At the vdW-DF-C09 level, half-Heusler HfPtPb (F-43m) shows a hole effective mass (harmonic mean over directions) of 0.282 m0.
At the MS1 level, GaAlSTeSe (#1) shows a hole effective mass (harmonic mean over directions) of 0.548 m0.
According to PBEsol, ordered Al0.4Ga0.6P (#44) has a hole effective mass (harmonic mean over directions) of 0.260 m0.
At the PBEsol level, γ-magnesium orthogermanate shows a hole effective mass (harmonic mean over directions) of 0.897 m0.
At the r2SCAN level, CaHe2ZrF6 (Fm-3m) (remark: doubtful) shows a hole effective mass (harmonic mean over directions) of 4.638 m0.
According to r2SCAN, Ba6MoW3O18 (R3) has a hole effective mass (harmonic mean over directions) of 4.435 m0 and a mixing enthalpy with respect to R-3c Ba3W2O9 and R-3c Ba3Mo2O9 of -0.594 meV/atom.
At the rev-vdW-DF2 level, ordered Hf0.5Zr0.5Mo2O8 (#12) shows a hole effective mass (harmonic mean over directions) of 2.346 m0 and a mixing enthalpy with respect to C2/m ZrMo2O8 and C2/m HfMo2O8 of 0.049 meV/atom.
According to LAK, LiGeBiTe3 (#156) has a hole effective mass (harmonic mean over directions) of 0.373 m0.
At the PBEsol level, ordered ZrSi0.5Ge0.5O4 (#119) shows a hole effective mass (harmonic mean over directions) of 2.721 m0, a polycrystalline shear modulus in the Voigt-Reuss-Hill approximation of 92.15 GPa, a Hill-averaged Young's modulus of 241.5 GPa, a C11 of 377.2 GPa, a C12 of 76.14 GPa and a C13 of 145.6 GPa.
At the LDA level, Rb2AuCuTe2 (#12) shows a hole effective mass (harmonic mean over directions) of 0.534 m0.
At the LDA level, ScTlGeCl6 (P312) shows a hole effective mass (harmonic mean over directions) of 3.383 m0.
According to PBEsol, Sb2Si3S9 (#176) has a hole effective mass (harmonic mean over directions) of 3.099 m0.
At the MS1 level, K4AgAuBr10 (#99) shows a hole effective mass (harmonic mean over directions) of 0.421 m0 and a mixing enthalpy with respect to I4mm K2AgBr5 and I4mm K2AuBr5 of -0.813 meV/atom.
According to LDA, CsAuS2 (#127) has a hole effective mass (harmonic mean over directions) of 0.910 m0, a polycrystalline shear modulus in the Voigt-Reuss-Hill approximation of 15.25 GPa, a Hill-averaged Young's modulus of 39.72 GPa, a C11 of 43.57 GPa, a C12 of 20.95 GPa and a C13 of 19.34 GPa.
At the r2SCAN level, Cs2LiAgBrCl3 (#25) shows a hole effective mass (harmonic mean over directions) of 1.430 m0 and a median optical transition energy E_med of 9.903 eV.
According to PBEsol, Ba3Sr3TiO8 (#12) (remark: doubtful) has a hole effective mass (harmonic mean over directions) of 0.940 m0.
At the WC level, RbLi2F3 (I4/mmm) shows a hole effective mass (harmonic mean over directions) of 2.241 m0, a C11 of 62.01 GPa, a C12 of 79.32 GPa, a C13 of 9.84 GPa and a C33 of 78.76 GPa.
According to TASK, AlSiO3 (#162) has a hole effective mass (harmonic mean over directions) of 0.889 m0.
According to r²SCAN+D3(BJ)-ATM, Na2Li2SrP2 (R-3m) (remark: doubtful) has a hole effective mass (harmonic mean over directions) of 0.489 m0.
At the r2SCAN level, Ba2Cu3AgO4 (#12) shows a hole effective mass (harmonic mean over directions) of 1.052 m0 and a mixing enthalpy with respect to I41/amd BaAg2O2 and I41/amd BaCu2O2 of -3.384 meV/atom.
At the PBEsol level, CaMg3C6 (Pm) shows a hole effective mass (harmonic mean over directions) of 1.433 m0, a polycrystalline shear modulus in the Voigt-Reuss-Hill approximation of 29.51 GPa, a Hill-averaged Young's modulus of 79.24 GPa, an ω_max(Γ) of the simulation cell of 1756 cm^-1, a mixing enthalpy with respect to Pnnm Mg2C3 and Pnnm Ca2C3 of 18.4 meV/atom and a Poisson's ratio νH in the Hill approximation of 0.343.
According to PBEsol, Pb7S2Se2Te3 (#2) (remark: doubtful: it relaxed to a cell whose proportions differ from the given one's by over 8%) has a hole effective mass (harmonic mean over directions) of 0.101 m0, a polycrystalline shear modulus in the Voigt-Reuss-Hill approximation of 28.58 GPa, a Hill-averaged Young's modulus of 71.97 GPa, a Poisson's ratio νH in the Hill approximation of 0.259 and a longitudinal sound velocity vl (polycrystalline) of 3.270 km/s.
According to PBEsol, FrRbK2Br2Cl2 (#10) (remark: doubtful) has a hole effective mass (harmonic mean over directions) of 1.505 m0.
According to WC, Si3CO8 (#5) (remark: doubtful) has a hole effective mass (harmonic mean over directions) of 4.956 m0.
At the LDA level, CaP4 (P21/c) shows a hole effective mass (harmonic mean over directions) of 0.519 m0.
At the LDA level, ordered Sc0.25In0.5Al0.25N (#6) shows a hole effective mass (harmonic mean over directions) of 0.499 m0.
At the r2SCAN level, TiSn3S8 (P2/m) shows a hole effective mass (harmonic mean over directions) of 1.045 m0.
According to PBEsol, BeCdHgS3 (#156) has a hole effective mass (harmonic mean over directions) of 0.327 m0, a polycrystalline shear modulus in the Voigt-Reuss-Hill approximation of 19.95 GPa, a Hill-averaged Young's modulus of 54.35 GPa, a C11 of 82.79 GPa and a C12 of 48.23 GPa.
At the mBEEF level, Sr4ZnCdO6 (C2/m) (remark: doubtful) shows a hole effective mass (harmonic mean over directions) of 1.979 m0.
According to LDA, Sr4SnPbS6 (C2) has a hole effective mass (harmonic mean over directions) of 1.126 m0 and a mixing enthalpy with respect to C2/c Sr2SnS3 and C2/c Sr2PbS3 of 0.065 meV/atom.
According to r2SCAN, CaPb2O5 (#2) (remark: doubtful) has a hole effective mass (harmonic mean over directions) of 1.804 m0.
According to r2SCAN, Rb4SbAsSn2H2 (#6) has a hole effective mass (harmonic mean over directions) of 0.495 m0 and a mixing enthalpy with respect to P21/m Rb2SbSnH and P21/m Rb2AsSnH of 5.962 meV/atom.